compound & space group & system & method & distance from the Cr atom to its nearest neighbour, N (charge +2) [Å] & displacement of the Cr atom from the lattice site (charge +2) [Å] & distance from the Cr atom to its nearest neighbour, N (charge +1) [Å] & displacement of the Cr atom from the lattice site (charge +1) [Å] & distance from the Cr atom to its nearest neighbour, N (charge 0) [Å] & displacement of the Cr atom from the lattice site (charge 0) [Å] \\
\hline
GaAl7N8 & Cm & Cr on Ga's site, an ordered alloy & hybrid DFT (HSE06) & 1.79 & 0.03 & 1.86 & 0.04 & 1.95 & 0.06 \\